We ran r²SCAN on InAlBP3 [Imm2] and found that its bulk elastic modulus is 96 GPa.